Computed values

* Ti₄ZnC₂P [P-6m2]: DFT-PBEsol (remark: without LO-TO splitting) highest phonon wavenumber at q = 0 (without LO–TO splitting) 621 cm-1
* NbPt6Sn [P4/mmm]: MACE-MPA-0 (machine-learned potential) (remark: without LO-TO splitting) highest phonon wavenumber at q = 0 (without LO–TO splitting) 199 cm-1
* InAl3Sb4 [P3m1], +3% biaxial strain in the (11-20) plane: PET-OMat-S (machine-learned potential) (remark: without LO-TO splitting) highest phonon wavenumber at q = 0 (without LO–TO splitting) 290 cm-1
* tungsten diarsenide [C2/m], +1% [010] uniaxial strain: DFT-HSE06 (remark: without LO-TO splitting) highest phonon wavenumber at q = 0 (without LO–TO splitting) 317 cm-1